According to CHGNet 0.3.0 (machine-learned potential), monoclinic ordered Hf0.5Ti0.5Si [P21/m] ((001) biaxial strain, ε = +1.6%) has an energy relative to the unstrained cell of 3.322 meV/atom and a mean in-plane stress, positive in tension of 1.828 GPa.

At the LDA level, tetragonal NaCuVN2 [P-4m2] shows a net moment of 0.13 μB/atom.

At the CHGNet 0.3.0 (machine-learned potential) level, A15 trimolybdenum silicide [Pm-3n] (-3% biaxial (110) strain at constant perpendicular cell length) shows an energy relative to the unstrained cell of 55.80 meV/atom and a mean in-plane stress, positive in tension of -19.93 GPa.

At the r²SCAN level, rhombohedral HfTi2V2N5 [R-3m] shows a density of states within about 0.2 eV of the Fermi level of 0.491 states/eV per atom.